Calculated properties

* SnHgS2 [P-3m1], (11-20) surface, 3.6 Å film: rev-vdW-DF2 valence band maximum below the vacuum level 5.11 eV
* Ga6P5As [P2], point defect As_P⁰ (site 2 of 3), 24-atom supercell, referenced to the pure elements: HSE06 hybrid DFT (remark: doubtful: it includes the strain energy of another functional's geometry) ΔE_f 0.15 eV
* intermetallic ScNiCu [I4mm]: HLE17 density of states N(E) averaged over approximately E_F ± 0.2 eV 0.622 states/eV per atom, mean Fermi speed 3.400 10⁵ m/s
* zirconium niobium carbide ZrNb5C5 [P-1], point defect Hf_Nb (site 2 of 3), 1/15 substitution: r2SCAN meta-GGA substitution energy E_sub -0.60 eV
* intermetallic Zr4CoPt [P4/mcc]: DFT (PBEsol) second-order elastic constant C33 220.5 GPa, second-order elastic constant C44 34.07 GPa, isotropic Poisson ratio (VRH) 0.390, aggregate compressional wave velocity V_P 4.507 km s⁻¹, shear sound speed (polycrystalline) 1.915 km s⁻¹, Debye temperature (elastic) 243.0 K
* Ti4CuAl3 [P4/mmm]: r2SCAN meta-GGA density of states N(E) averaged over approximately E_F ± 0.4 eV 0.826 states/eV per atom
* Cs3Bi3S3TeSe2 [Cm]: r2SCAN+rVV10 effective mass of electrons 0.22 m0
* cobalt nickel selenide CoNi2Se4 [C2/m], (010) slab, 9.0-Å-thick slab: HSE06 hybrid DFT density of states N(E) averaged over approximately E_F ± 0.2 eV 0.247 states/eV per atom
* FePtNi2 [I-4m2]: r2SCAN meta-GGA total magnetic moment per atom 1.25 μB/atom
* barium zinc oxide Ba2ZnO3 [C2/c], point defect Au_Zn, 1/4 substitution: r2SCAN+rVV10 theoretical widest gap in the density of states around E_F 2.391 eV, theoretical gap between the highest occupied and lowest unoccupied levels 0.709 eV
* Sc4PSe2S [P2/m], point defect Te_S, 1/4 substitution: HSE06 hybrid DFT density of states N(E) averaged over approximately E_F ± 0.4 eV 0.362 states/eV per atom
* intermetallic Ru2Co2NiAl5, slab model of the (11-20) surface, roughly 8 angstroms thick, using the ordered phase's crystallographic axes, outermost aluminum atoms replaced by silicon: r2SCAN meta-GGA density of states N(E) averaged over approximately E_F ± 0.2 eV 0.387 states/eV per atom, spin polarisation of the electronic states near the Fermi level 1.85 %
* orthorhombic WP: rev-vdW-DF2 density of states N(E) averaged over approximately E_F ± 0.2 eV 0.394 states/eV per atom
* rubidium calcium tin selenide Rb2CaSn2Se4 [C2/m]: HSE06 hybrid DFT volume per atom 32.6 Å³/atom
* M-type GdTaO4 [C2/c], Bi substituting for Ta, 1 in 4: SevenNet-l3i5 (machine-learned potential) substitution energy E_sub 7.80 eV
* ordered Mg0.75Zn0.25Ga [Immm]: HSE06 hybrid DFT density of states N(E) averaged over approximately E_F ± 0.2 eV 0.302 states/eV per atom